Computed values

[r2SCAN ΔSCF on r2SCAN+rVV10 geometries] bare cubic TaN(100), distorted, surface Ta atom (bonded to 5 N, and to Si of the adsorbate; 0.6 Å below the adsorbate-free surface's top heavy atom) beside reacted SiMe3(NHSiMe3) (split into C3H10NSi (on Ta) and C3H9Si (on Ta)), coverage 0.65 per nm² (remark: its lab check passed, but had no case like this; the thin slab distorts; the surface is metastable, as it has a lower form; the slab is probably too thin, so it may be 0.4 eV off; other products may be lower): core-level Ta 4f7/2 binding-energy shift (relative to the substrate's own line) = -0.35 eV, initial-state part of the Ta 4f7/2 shift (relative to the substrate's own line) = -0.44 eV, final-state (screening) part of the Ta 4f7/2 shift (relative to the substrate's own line) = 0.09 eV